Al3PAsSb in C222, -3% uniaxial deformation along [010], cell otherwise fixed
functional: GW (G₀W₀@r2SCAN)
calculated minimum direct band gap: 1.827 eV

AlN in F-43m, -0.5% uniaxial strain along [111]
functional: PBEsol+D3(BJ)
strain energy: 0.375 meV per atom
σ (uniaxial, tension positive): -2.097 GPa